Simulation summary

180° polarization domain wall on (10-10) in wurtzite-structure LiI, m-plane IDB*, -3% basal-plane biaxial strain / r2SCAN+rVV10 (remark: not checked against measurements) / domain-wall energy 36.4 mJ/m² / DW migration barrier (whole wall, one step) 86.5 mJ/m² / critical electric field for barrier-free rigid-wall translation at 0 K 23 MV/cm / polarisation change across the domain wall 49.9 μC cm⁻²
Rh(CH2CCH2) on Si-terminated MnP-type RhSi(011), axes b < a < c / rev-vdW-DF2 / Rh-C bond length of the adsorbed species 2.15 angstrom
underdense amorphous InGaZnO4 of density 4.75 g/cm³, Zn atom (bonded to 4 O; 2.47 Å from the defect) at interstitial H (charge +1; as a hydroxyl; nearest metals Zn at 2.5 Å, Ga at 2.6 Å, Zn at 2.6 Å, In at 2.6 Å and In at 2.8 Å) / r2SCAN (remark: not checked against measurements; a learned potential made the glass; without the cell's charged background, about 0.2 eV higher per unit of positive charge; with the core hole its sign may differ) / initial-state zinc 1s core-electron binding energy minus its mean value in the film without defects 0.45 eV / change in the atom's initial-state Zn 1s binding energy on introducing the defect 0.32 eV
gaseous tetramethylethylenediamine (tmeda), C atom (bonded to 3 H and N; one of 4 alike), free molecule / HSE06 ΔSCF on r2SCAN+rVV10 geometries / C 1s binding energy (referenced to the vacuum level, calibrated to one measured line) 291.17 eV / carbon 1s core-electron binding energy shift (ΔCEBE) from C bonded to 4 H in gaseous CH4 0.33 eV
Ga–As bond cleavage in Ga(OH)2(H2O)-AsH2 (a cluster model of GaAs) by H3PO4 in aqueous solution, 3 additional explicit waters, etchant concentration 1 mol/L, via initial coordination of the entering group to the metal / r2SCAN-D4/SMD//B3LYP-D4 (remark: this method missed its lab check; in ωB97M-V/SMD it lies below a neighboring minimum, so is no barrier from that side; includes the metal's uptake of water; the metal may hold too few waters) / TS3 free energy vs. free reactants (Ga-As bond rupture, 25 °C) -11.1 kJ mol⁻¹
Al(C2H5)3 on Al/Ni-terminated NiAl(110) with 5.3 preadsorbed C2H5 per nm², surface cell area 0.94 nm² / r2SCAN+rVV10//rev-vdW-DF2 (remark: the same calculation in rev-vdW-DF2 missed its lab check on clean surfaces; the layer rearranges into a lower form than its reference; an adsorbed state may be short-lived) / adsorption energy ΔE_ads (exothermic negative) -0.69 eV
dissociation of adsorbed CH2C(O)CHCHCHCH into adsorbed CHCHCHCHC(CH)O and H on Ir(211) / harmonic transition-state theory on r2SCAN+rVV10//rev-vdW-DF2 (remark: the same calculation in rev-vdW-DF2 missed its lab check on barriers) / log10 k_f(200 °C) in s⁻¹ 8.3 / log10 k_f(300 °C) in s⁻¹ 9.2 / log10 k_f(400 °C) in s⁻¹ 9.8 / log10(k_rev/s⁻¹) at 300 °C, per site at unit coverages 4.3
Ru(C6H6)(chd) adsorbed on Ru(0001) precovered with 7.5 NH per nm², 1.59 nm² cell, chd: 1,3-cyclohexadiene / r2SCAN+rVV10//rev-vdW-DF2 (remark: the same calculation in rev-vdW-DF2 missed its lab check on clean surfaces) / adsorption energy ΔE_ads (exothermic negative) -1.10 eV
bond scission of adsorbed CH2CHCHN(CH2)CH2 that gives CH2NCH2* and CH2CHCH* on the Si-terminated (111) surface of NiSi2 / r2SCAN+rVV10//rev-vdW-DF2 (remark: not checked against measurements) / surface reaction energy ΔE, each adsorbate in its own cell -0.12 eV
amorphous HfO2 with 6.7×10¹⁴ OH/cm², reaction O-H* + Si(nPr)(OMe)3 → O-Si(nPr)(OMe)2* + MeOH (Si(nPr)(OMe)3 = trimethoxy(propyl)silane), surface cell area 1.19 nm², p = 10 Pa / transition-state theory on optB88-vdW//r2SCAN+rVV10 (remark: r2SCAN+rVV10 missed its lab check on sticking probabilities; one patch of a glass that a learned potential made; other bonds change too) / log10(r_net / s⁻¹) per site at 150 °C, competing reactions neglected 2.6 / log10(r_net / s⁻¹) per site at 250 °C, competing reactions neglected 1.8 / log10(r_net / s⁻¹) per site at 350 °C, competing reactions neglected 0.6 / log10(r_net / s⁻¹) per site at 450 °C, competing reactions neglected -0.3
the reaction Ir(EtCp)* + H* → Ir* + EtCpH* on Al/Ir-terminated IrAl(110), EtCpH: 1-ethylcyclopentadiene / rev-vdW-DF2 (remark: a much lower path may exist; DFT didn't follow the whole path) / length of the breaking Ir-C bond in the transition state 2.37 angstrom / C-H bond length in the transition state (forming bond) 1.44 angstrom / modulus of the imaginary harmonic frequency of the transition structure on a rigid slab 576 cm⁻¹ / net Bader charge of the adsorbate at the transition state -1.23 e / ΔE_ZPE‡ for the forward reaction -0.06 eV
C-type Y2O3, O-H pair (O_{i}–H_{i}), charge -1, atom: Y with 1 H at 2.12 Å and 7 O at 2.28 to 2.42 Å, 2.1 Å from the defect / HSE06 ΔSCF on r2SCAN geometries (remark: such values missed their lab check, which had only other elements) / Y 3d XPS chemical shift vs. the equivalent site in the defect-free crystal -0.23 eV / Y 3d binding energy minus its site-averaged value in the defect-free lattice -0.26 eV
bare W(110), reaction HfCl4 → HfCl3* + Cl* at a full inhibitor layer of hexanethiol (bound by HexSH → C6H13S* + ½ H2; 6.1 per nm²), less one molecule per cell,, 1.48 nm² cell, gas at 10 Pa / transition-state theory on rev-vdW-DF2//r2SCAN+rVV10 (remark: not checked against measurements; from a constrained structure, not a true saddle; the inhibitors move aside, over an unknown barrier; the reference layer relaxed to a lower form; the top may be a constrained point on the way into the layer; with estimated vibrations) / log10(r_net / s⁻¹) per site at 150 °C, competing reactions neglected -17.3 / log10(r_net / s⁻¹) per site at 250 °C, competing reactions neglected -14.1 / log10(r_net / s⁻¹) per site at 350 °C, competing reactions neglected -11.9
hydrolysis of the Si–N bond in the silicon nitride cluster model Si(NH2)(OH)2-NHSiH3 by water in aqueous solution, neat H₂O, associative path, 3 added explicit H₂O / LC-ωPBE-D3(BJ)/SMD//B3LYP-D4 (remark: this method missed its lab check) / G(reactant complex) − G(separated reactants) at 25 °C 17.1 kJ mol⁻¹ / relative Gibbs free energy of TS1 (Si-O bond forming and 2 H transfers, 25 °C, separated reactants set to zero) 44.5 kJ mol⁻¹ / ΔG of the first intermediate (adduct) vs. separated reactants at 25 °C -8.8 kJ mol⁻¹ / ΔG‡(TS2, H transfer) measured from the separated reactants at 25 °C 29.3 kJ mol⁻¹ / G(INT2, adduct) − G(separated reactants) at 25 °C 28.3 kJ mol⁻¹ / ΔG(separated reactants → adduct IM3) at 25 °C 14.0 kJ mol⁻¹
Si2H6 at the mono-H-terminated Si(110) surface, one H per topmost Si, associative (non-dissociative) adsorption at 0.80 nm⁻² / ωB97M-V//r2SCAN+rVV10 (remark: not checked against measurements) / adsorbate binding energy E_b (more negative = stronger binding) -0.30 eV
gaseous Ti(NMe2)4⁻, doublet, anion of: tetrakis(dimethylamido)titanium (TDMAT) / ωB97X-D3(BJ) / Ti Hirshfeld charge 0.43 e / Hirshfeld charge on each NMe2 ligand -0.36 e / Ti Hirshfeld spin population 0.88 / spin population on each dimethylamido group from Hirshfeld partitioning 0.03
cleavage of the Ge–O bond by H2O2 (O–O bond retained) in water for the GeCl3-OGeH3 cluster model of GeO2, 1 M etchant, 3 more waters treated explicitly, associative channel / ωB97M-V/SMD//B3LYP-D4 (remark: this method missed its lab check) / electronic complexation energy (reactant complex minus separated reactants) -26.8 kJ mol⁻¹ / electronic energy ΔE of the first TS (formation of the germanium-oxygen bond) with the isolated reactants as zero -19.0 kJ mol⁻¹ / E_el(INT1, adduct) − E_el(separated reactants) -37.3 kJ mol⁻¹ / ΔE(TS2, H transfer) relative to separated reactants -15.7 kJ mol⁻¹ / electronic energy of the adduct intermediate IM2 with respect to the separated reactants -30.2 kJ mol⁻¹ / electronic energy of the third transition state (hydrogen transfer) with respect to the separated reactants -17.9 kJ mol⁻¹
amorphous SiO2 with 4.1 OH per nm², reaction O-H* + SiH2(NEt2)2 → O-SiH(NEt2)2* + H2 (first ligand exchange), 1.45 nm² cell / transition-state theory on r2SCAN+rVV10 (remark: this method missed its lab check on barriers; one patch of a glass that a learned potential made) / log10 surface reaction rate constant (s⁻¹, from the adsorbed state, 100 °C) -5.3 / log10 surface reaction rate constant (s⁻¹, from the adsorbed state, 200 °C) -1.6 / log10 surface reaction rate constant (s⁻¹, from the adsorbed state, 300 °C) 0.8 / log10 surface reaction rate constant (s⁻¹, from the adsorbed state, 400 °C) 2.5
the reaction Al(CH3)3Br* → Al(CH3)3* + Br* on Mo(110) / rev-vdW-DF2 (remark: this method puts whole depositions too far uphill; an adsorbate has partly split; a pose with a barely broken bond is lower) / surface reaction energy ΔE, each adsorbate in its own cell -1.24 eV
4H-SiC (P6_3mc, hexagonal), Si-site Hf (Hf_{Si}), 4H polytype, charge 0, on the Si site with 4 C at 1.88 to 1.89 Å, atom: C with 4 Si at 1.91 to 1.92 Å, 3.0 Å from the defect / r2SCAN / C Bader charge q (ground state) -2.72 e / defect-induced change in the Bader charge on carbon 0.01 e
Bi(NMe2)3 adsorbed on hydroxylated α-Al2O3(0001), with 15.3 bridging OH per nm², associative (non-dissociative) adsorption at 0.73 nm⁻² / ωB97M-V//r2SCAN+rVV10 (remark: not checked against measurements) / adsorbate binding energy E_b (more negative = stronger binding) -1.24 eV
the gas-phase dissociative ionization e⁻ + SiFCl3 → SiFCl2⁺ + Cl + 2 e⁻ / ωB97M-V//ωB97X-D3(BJ) (remark: not checked against measurements) / thermochemical threshold at 0 K 12.91 eV
CuAl2 (I4/mcm, tetragonal), I diffusing interstitially, on the way I takes a site of Al and pushes that atom out, at the highest saddle for diffusion along [001], I next to 7 Al and 4 Cu, host Al displaced off the lattice sites / r2SCAN / lowest of the three local vibrational mode energies of I (host atoms fixed) 13 meV / I vibrational energy ħω (middle of three modes, frozen host lattice) 16 meV / highest I vibrational frequency ħω in the rigid-lattice approximation 16 meV
decomposition of adsorbed AlH2(CH2CHCH2) to adsorbed AlH2 and adsorbed CH2CHCH2 on Al/Co-terminated CoAl(110) / RPBE//rev-vdW-DF2 / reaction barrier measured from the adsorbed reactant 1.03 eV / E_TS relative to the gas-phase reactant -1.75 eV
wurtzite-phase AlN (0001) layer between two grounded Al-terminated CoAl (001) contacts, 8-cation-layer film, CoAl electrodes (CsCl structure) strained to the film's lattice, monodomain, sharp interfaces / RPBE on r2SCAN+rVV10 geometries (remark: not checked against measurements) / E_⊥ in the film (normal to the film plane, negative if opposing P) 6.1 MV/cm
Σ7 (321)[-111] symmetric tilt grain boundary in fluorite CoSi2 / r2SCAN (remark: not checked against measurements; may include another fault beside the boundary; a lower structure may exist) / W_sep 2.52 J/m2
vapor-phase HI addition to MoOF4 producing Mo(OH)F4I / transition-state theory with Eckart tunneling on PBE0-D3(BJ)//ωB97X-D3(BJ) (remark: not checked against measurements; may be far slower at low pressure) / log10 k_HPL at 100 °C (k in cm³/molecule/s) -27.4 / log10 k_HPL at 200 °C (k in cm³/molecule/s) -24.4 / log10 k_HPL at 300 °C (k in cm³/molecule/s) -22.4 / log10 k_HPL at 400 °C (k in cm³/molecule/s) -21.0
the aqueous equilibrium [Hg(H2O)6]²⁺ + C2H4NO2⁻ ⇌ [Hg(C2H5NO2)(OH)]⁺ + 5 H2O, ligand, in any protonation state: glycinate / PBE0-D3(BJ)/SMD//B3LYP-D4 with no outer waters (remark: the same calculation in ωB97M-V/SMD missed its lab check; the method's mean absolute error on like measurements is 8.8 log units) / decadic logarithm of the complexation constant at 25 °C 22.8
elementary step Mo(NH2)Cl4* → Mo(NH)Cl4* + H* on β-Mo2N(001) (Mo/N termination) / harmonic transition-state theory on r2SCAN+rVV10//rev-vdW-DF2 (remark: the same calculation in rev-vdW-DF2 missed its lab check on barriers; may include the slab's own magnetism) / log10 k_f(200 °C) in s⁻¹ -2.3 / log10 k_f(300 °C) in s⁻¹ 0.4 / log10 k_f(400 °C) in s⁻¹ 2.3
the fourth transition state in the aqueous cleavage of the Si-Si bond of SiHF-Si on an edge of a ten-atom cage cut from silicon and capped with H, as on a (100) face (a cluster model of silicon) by F⁻, 3 further explicit waters, etchant at 1 mol/L, associative path; at this point: H transfer / B3LYP-D4/C-PCM / silicon–silicon separation along the bond to the leaving group 4.262 angstrom / magnitude of the imaginary frequency ν‡ 902 cm⁻¹
B2 ScRh, geometry optimized at the r²SCAN level / r2SCAN / ⟨v_F⟩ 7.33 ×10⁵ m/s
a shorted capacitor of tetragonal (P4mm) PbTiO3 (001) between Pt(001) electrodes, 17 cation planes thick, ending in PbO, fcc Pt strained to fit the film, abrupt single-domain model, with Sr in place of all the outermost cations at its top interface, polarized away from the top interface / RPBE on r2SCAN+rVV10 geometries (remark: not checked against measurements) / E_⊥ in the film (normal to the film plane, negative if opposing P) -2.0 MV/cm